Simulation summary

## bare Ir(100) following iodine adsorption, 10.2 × 10¹⁴ cm⁻² I added, 1.18 nm² surface cell
RPBE//r²SCAN+rVV10 results
remark: a rebuilt layer, which a real surface needn't reach; r2SCAN+rVV10 missed its lab check on level shifts
work function: 5.66 eV
change in work function from the unmodified surface: 0.26 eV